Calculated properties

When the model's 2 Si atoms bonded to two Si, one H and one O in the Si in a stack of Al-doped HfO2/SiO2 on Si(001) is calculated with PBEsol on HSE06 geometries (remark: atoms' shifts narrowly missed their lab check; one small model of the interface; the frozen core made Si's shifts 12% too large in test molecules), the average Si 2p binding-energy shift in the initial-state approximation, referenced to the mean of the interior Si atoms is 0.30 eV, the minimum initial-state Si 2p core-level shift relative to the mean line inside the Si is 0.17 eV and the highest Si 2p core-level binding-energy shift without final-state effects, measured from the mean line inside the silicon is 0.44 eV.